First-principles data

Q: What does r2SCAN+rVV10 give for Bi2 S1 Se2 [R-3m]?
A: The formation energy is -0.45 eV per atom.

Task: estimate the GGA-PBEsol result for TiNi5Pt5ZnAl8 [I-4m2].
Answer: net magnetic moment 0.00 μB per atom

Q: What does r²SCAN give for Cs5 H4 [P-3m1]?
A: The net magnetic moment is 0.00 μB per atom.

Task: estimate the r2SCAN+U result for ruthenium tetraoxide (RuO4) [C2/c].
Answer: net magnetic moment 0.00 μB per atom

Q: What does r²SCAN give for the (1 1 0) face of P4 Si1 Sn1 Zn2 [I-4]?
A: The surface energy is 0.89 J/m².

Task: estimate the HSE result for BaGa4O7 [P312].
Answer: complexity factor of the electrons in HSE06 1, electron mass in HSE06, in the lightest direction 0.32 mₑ, electron mass in HSE06, in the heaviest direction 0.34 mₑ, least vertical distance from the electrons' band to the next, near its edge, in HSE06 2.31 eV, assured complexity factor of the electrons in HSE06 1 and assured density-of-states mass of the electrons in HSE06 0.32 mₑ

Q: What does r2SCANh give for AuGa15As15I [Cm]?
A: The net magnetic moment is 0.00 μB per atom.

Q: What does GGA-PBEsol give for VPt8 [I4/mmm]?
A: The net magnetic moment is 0.00 μB per atom.

Task: estimate the r²SCAN result for In2 Pd1 Pt1 [Fm-3m] (remark: with spin-orbit coupling).
Answer: energy above competing phases 65 meV/atom

Q: What does r²SCAN give for Ru3Zn2Si2 [I4/mmm]?
A: The density is 9.04 g/cm³, the energy above competing phases is 20 meV/atom, the cohesive energy is 4.90 eV/atom and the states at Fermi level is 0.54 per eV per atom.

Q: What does r2SCAN+rVV10 give for SmBr3 [Cmcm] (remark: 4f moments left out)?
A: The net magnetic moment is 0.00 μB per atom.

Task: estimate the r²SCAN result for the (0 0 1) face of Co4 Ni1 Pt4 [C2/m].
Answer: surface energy 1.37 J/m²

Task: estimate the TASK result for Ba1 Ga2 Li2 N4 Sr1 [P2_1/c].
Answer: theoretical excess of the least direct gap over the band gap in TASK 0.17 eV

Task: estimate the r²SCAN result for Th3Ni13B2 [P6/mmm].
Answer: net magnetic moment 0.00 μB per atom

Task: estimate the r²SCAN result for B10 Hf7 N2 [R-3m].
Answer: formation energy -1.24 eV per atom

Task: estimate the r²SCAN result for Ga3 Ge1 Ni3 [R-3m].
Answer: net magnetic moment 0.00 μB per atom